Calculated properties

Crystal & Space group & Theory & Result \\
\hline
SnBa$_2$B$_6$O$_{12}$ & R-3 & r²SCAN & energy of formation -2.65 eV per atom \\
A-type Y$_2$O$_3$(0001) surface & P-3m1 & r²SCAN & ionization potential 6.58 eV \\
Hf3Zr2Ti2N8 & C2/m & r²SCAN & net moment 0.00 μB per atom \\
Sr7Pt7ScGaF48 & P1 & r²SCAN & energy of formation -2.69 eV per atom \\